Computed values

Ag4Au5Zn4 in I4/m | DFT-PBEsol | elastic stiffness coefficient c33 157.2 GPa | elastic stiffness coefficient c44 41.16 GPa | VRH Poisson's ratio 0.410 | speed of sound (longitudinal, polycrystalline) 3.568 km s⁻¹ | aggregate shear-wave velocity VS 1.392 km s⁻¹ | Debye temperature ΘD from the average sound velocity 186.7 K
AgCu2 in I4/mmm, (110) surface, 9.6 Å film | DFT-PBEsol | calculated VBM–CBM gap 0.0 eV
CsAg3Se2 in C2/m, (100) surface, 7.6 Å film | DFT (LDA) (remark: doubtful: it includes the strain energy of another functional's geometry) | E_surf 0.5 J m⁻²
Co5Pd2 in C2/m | DFT-r2SCAN | a-axis length 8.520 Å | b 2.605 Å | lattice parameter c 7.678 Å | theoretical density 9.920 g/cm^3 | mean NN distance 2.477 Å | β (conventional cell) 94.40 deg
CNb2Se2 in P-3m1, 2D sheet, 2L | DFT (LDA) | electron work function 5.3 eV
WRuNi2 in I4/mmm | WC (remark: doubtful: it includes the strain energy of another functional's geometry) | heat of formation 0.0 eV per atom
F5Rb2Ti in Immm | DFT-PBEsol | average volume per atom 18 A^3/atom
MnFe5CoNi5 in P4mm, Cr substituting for Fe (site 4 of 5), 10% Cr | DFT-PBEsol (remark: doubtful) | a-axis length 2.458 Å | lattice parameter c 21.24 Å | mean distance between the dopant and its 12 nearest neighbours 2.473 Å | change in average atomic volume 0.780 %
Al2C3Th2 in Pnnm | TM | DOS within ~0.4 eV of EF 0.175 states/eV per atom
CoTeI in C2/m | HSEsol | calculated VBM–CBM gap 0.9 eV
Zr5SnSb2 in C2/c, Zn substituting for Sn, 1 in 4 | AM05 | DOS within ~0.4 eV of EF 0.770 states/eV per atom
Cs2Li2ThSe4 in C2/m, neutral Se vacancy (3-fold site), 27-atom cell, from the pure elements | PET-OMat-S (machine-learned potential) | defect formation enthalpy ΔHf 4.6 eV
Sc3Co2Pd in P4/mmm, (110) surface, 6.7 Å film | DFT-HSE06 (remark: doubtful) | DOS within ~0.2 eV of EF 0.364 states/eV per atom
quaternary Heusler CoFeSnTi, (110)-oriented surface, 6.3 Å thick | DFT-PBEsol (remark: doubtful) | magnetic moment 0.1 Bohr magnetons per atom
Mg4Pd2Ag3 in P-3m1, (10-10) surface, 11.7 Å film | DFT-PBEsol | electron work function 4.0 eV
AuLaSi in P-6m2, (11-20)-oriented surface, 10.8 Å thick | DFT-PBEsol | electron work function 3.8 eV
Fr2HgF2Cl2 in I4/mmm, (001) surface, 8.0 Å film | DFT-HSE06 | calculated minimum direct band gap 5.055 eV
InLi2Ni in F-43m, Au_Li center (next to 4 Li and 4 Ni), 1/16 substitution | DFT-r2SCAN | substitutional energy -0.6 eV
CdGe2Na6 in C2/m | DFT-r2SCAN | a-axis length 10.04 Å | b 5.191 Å | lattice parameter c 9.166 Å
BaO4Pb2Sr in Cmmm | DFT-r2SCAN | isotropic shear modulus μ (Hill approximation) 44.19 GPa | aggregate Young's modulus Y (VRH) 114.2 GPa | VRH Poisson's ratio 0.292 | speed of sound (longitudinal, polycrystalline) 4.351 km s⁻¹ | aggregate shear-wave velocity VS 2.358 km s⁻¹ | Debye temperature ΘD from the average sound velocity 296.9 K
AgCuInSc in F-43m, (110)-oriented surface, 9.2 Å thick | DFT-PBEsol | electron work function 4.1 eV
AlGeNi in F-43m, Co_Ni center, 1/8 substitution | HSE12s | DOS within ~0.4 eV of EF 0.283 states/eV per atom
LaPt4Si4Th in Cmmm | DFT-HSE06 | heat of formation -1.2 eV per atom
LiTiFePt in F-43m | DFT (LDA) (remark: doubtful: it includes the strain energy of another functional's geometry) | heat of formation -0.4 eV per atom